| Crystal | Symmetry | Case | Method | Remark | Result |
|---|---|---|---|---|---|
| Si | - | point defect Co_Si, charge +1, no free-carrier scattering, 1e20 defects/cm³ | r2SCAN + T-matrix and Boltzmann transport | this method missed its lab check on dopants that give free carriers | average phonon-defect scattering rate at 1 THz 0.12 ns⁻¹; average phonon-defect scattering rate at 1.5 THz 0.66 ns⁻¹; average phonon-defect scattering rate at 2 THz 2.4 ns⁻¹; average phonon-defect scattering rate at 3 THz 72 ns⁻¹; average phonon-defect scattering rate at 4 THz 110 ns⁻¹; average phonon-defect scattering rate at 6 THz 99 ns⁻¹ |
| Ge | - | point defect Li_Ge, charge -1, 2 unpaired electrons, no free-carrier scattering, 1e20 defects/cm³ | r2SCAN + T-matrix and Boltzmann transport | this method missed its lab check on dopants that give free carriers; leaves out scattering by the defect's spin or reorientation; rough, as its electronic state depends on the k-points; rough, as an atom is too loosely held to be harmonic | average phonon-defect scattering rate at 0.5 THz 0.28 ns⁻¹; average phonon-defect scattering rate at 1 THz 7.5 ns⁻¹; average phonon-defect scattering rate at 1.5 THz 160 ns⁻¹; average phonon-defect scattering rate at 2 THz 110 ns⁻¹; average phonon-defect scattering rate at 3 THz 86 ns⁻¹; average phonon-defect scattering rate at 4 THz 140 ns⁻¹ |
| cubic BN | - | point defect W_B, neutral, 1 unpaired electron, 1e20 defects/cm³ | HSE06 (partly with r2SCAN force constants) + T-matrix and Boltzmann transport | the same calculation in r2SCAN missed its lab check; leaves out scattering by the defect's spin or reorientation; from a small supercell, whose images affect the defect strongly; the force constants are rough | average phonon-defect scattering rate at 3 THz 74 ns⁻¹; average phonon-defect scattering rate at 4 THz 280 ns⁻¹; average phonon-defect scattering rate at 6 THz 33 ns⁻¹; average phonon-defect scattering rate at 8 THz 42 ns⁻¹; average phonon-defect scattering rate at 12 THz 110 ns⁻¹; average phonon-defect scattering rate at 16 THz 140 ns⁻¹ |
| AlSb | - | point defect Niᵢ, neutral, 1e20 defects/cm³ | PBEsol (partly with r2SCAN force constants) + T-matrix and Boltzmann transport | the same calculation in r2SCAN missed its lab check | average phonon-defect scattering rate at 0.5 THz 0.047 ns⁻¹; average phonon-defect scattering rate at 1 THz 1.6 ns⁻¹; average phonon-defect scattering rate at 1.5 THz 52 ns⁻¹; average phonon-defect scattering rate at 2 THz 66 ns⁻¹; average phonon-defect scattering rate at 3 THz 38 ns⁻¹ |
| wurtzite BeO | P63mc | interstitial H, charge -1, no free-carrier scattering, 1e20 defects/cm³ | HSE06 (partly with r2SCAN force constants) + T-matrix and Boltzmann transport | the same calculation in r2SCAN missed its lab check on dopants that give free carriers; the defect's scattering is probably a little low | average phonon-defect scattering rate at 3 THz 0.59 ns⁻¹; average phonon-defect scattering rate at 4 THz 1.9 ns⁻¹; average phonon-defect scattering rate at 6 THz 9.5 ns⁻¹; average phonon-defect scattering rate at 8 THz 43 ns⁻¹; average phonon-defect scattering rate at 12 THz 110 ns⁻¹; average phonon-defect scattering rate at 16 THz 120 ns⁻¹ |
| 3C-SiC | - | point defect Hf_C, charge +2, Hf relaxed off the site, like an interstitial beside a vacancy, no free-carrier scattering, 1e20 defects/cm³ | PBEsol (partly with r2SCAN force constants) + T-matrix and Boltzmann transport | the same calculation in r2SCAN missed its lab check on dopants that give free carriers; the defect's scattering is probably a little low; from a small supercell, whose images affect the defect strongly | average phonon-defect scattering rate at 2 THz 5.8 ns⁻¹; average phonon-defect scattering rate at 3 THz 120 ns⁻¹; average phonon-defect scattering rate at 4 THz 680 ns⁻¹; average phonon-defect scattering rate at 6 THz 280 ns⁻¹; average phonon-defect scattering rate at 8 THz 210 ns⁻¹; average phonon-defect scattering rate at 12 THz 240 ns⁻¹ |
| α-Al₂O₃ | R-3c, #167 | point defect Cl_O, charge +1, no free-carrier scattering, 1e20 defects/cm³ | HSE06 (partly with r2SCAN force constants) + T-matrix and Boltzmann transport | the same calculation in r2SCAN missed its lab check on dopants that give free carriers; the defect's scattering is probably a little low | average phonon-defect scattering rate at 2 THz 0.32 ns⁻¹; average phonon-defect scattering rate at 3 THz 1.8 ns⁻¹; average phonon-defect scattering rate at 4 THz 7.0 ns⁻¹; average phonon-defect scattering rate at 6 THz 120 ns⁻¹; average phonon-defect scattering rate at 8 THz 130 ns⁻¹; average phonon-defect scattering rate at 12 THz 140 ns⁻¹ |
| m-ZrO₂ | - | point defect Al_Zr, charge -1, no free-carrier scattering, 1e20 defects/cm³ | HSE06 (partly with r2SCAN force constants) + T-matrix and Boltzmann transport | the same calculation in r2SCAN missed its lab check on dopants that give free carriers; the defect's scattering is probably a little low; the host's anharmonic force constants fit less well than usual | average phonon-defect scattering rate at 1.5 THz 2.1 ns⁻¹; average phonon-defect scattering rate at 2 THz 7.1 ns⁻¹; average phonon-defect scattering rate at 3 THz 51 ns⁻¹; average phonon-defect scattering rate at 4 THz 100 ns⁻¹; average phonon-defect scattering rate at 6 THz 95 ns⁻¹; average phonon-defect scattering rate at 8 THz 130 ns⁻¹ |